We ran r2SCAN+rVV10 on a surface Si atom (bonded to F and 2 Si, and to N of the adsorbate; 1.3 Å below the adsorbate-free surface's top heavy atom) beside intact adsorbed SiMe3(NMe2) on Si(100)-(2×1), with one F on each dimer atom (coverage 0.85 per nm²) and found that its Si-F bond distance is 1.71 Å, its shortest Si–Si bond is 2.38 Å, its largest bond length d(Si–Si) is 2.39 Å and its interatomic distance of the Si-N bond (substrate to adsorbate) is 2.00 Å. When a Si atom (in C2H6FSi; bonded to F and 2 C, and to O of the surface) of reacted SiMe3F (split into C2H6FSi (on Al and O) and CH3 (on Al)) on bare α-Al2O3(0001) (coverage 0.73 per nm²) is calculated with r2SCAN+rVV10 (remark: other products may be lower), the Si-F bond distance is 1.74 Å, the Si-C bond distance is 1.85 Å, the Si(adsorbate)-O(surface) bond distance is 1.66 Å and the vertical offset Δz from the highest non-H atom of the pre-adsorption surface is 1.9 Å. We ran r2SCAN+rVV10 on a Si atom (in F2Si; bonded to 2 F, and to O and Si of the surface) of reacted SiF2 (inserted into a surface Si-O bond) on amorphous SiO<sub>2</sub> surface at a coverage of 4.1 OH per nm² (coverage 0.69 per nm²) (remark: one small patch, and a learned potential made the glass; the surface is metastable, as it has a lower form; other products may be lower) and found that its Si-F bond distance is 1.58 Å, its Si(adsorbate)-O(surface) bond distance is 1.63 Å, its distance from Si to the surface Si atom it is bonded to is 2.32 Å and its vertical offset Δz from the highest non-H atom of the pre-adsorption surface is 0.2 Å. When a Si atom (bonded to 2 F) of gaseous silicon difluoride (SiF2) (isolated molecule) is calculated with r2SCAN+rVV10, the Si-F bond distance is 1.60 Å.